DFT results

We ran DFT-r2SCAN on a randomly mixed alloy of Ti3Al0.75Si0.25C2 (P63/mmc) and found that its enthalpy of formation is -0.9 eV/atom.
When RuGd2O6 (C2/c) is calculated with DFT-r2SCAN, the enthalpy of formation is -2.5 eV/atom.
When a randomly mixed alloy of LaPdxNi1−xGe2 (x = 0.25) (Cmcm) is calculated with DFT-r2SCAN, the enthalpy of formation is -0.8 eV/atom.
We ran DFT-r2SCAN on a random solid solution of CuBS1.781Se0.219 (I-42d) and found that its enthalpy of formation is -0.4 eV/atom.
We ran r2SCAN+rVV10 on Hf2NbSe6 (C2/m) and found that its enthalpy of formation is -1.3 eV/atom.
We ran r2SCAN+U+rVV10 on MnCd3Cl8 (R-3m) and found that its enthalpy of formation is -1.4 eV/atom.
When a randomly mixed alloy of Y2.5Zr2.5Ge3 (P63/mcm) is calculated with DFT-r2SCAN, the enthalpy of formation is -0.8 eV/atom.
We ran DFT-r2SCAN on Fe3Se4 (C2/m) and found that its enthalpy of formation is -0.3 eV/atom. When it is measured, the formation enthalpy is -212.2 kJ/mol.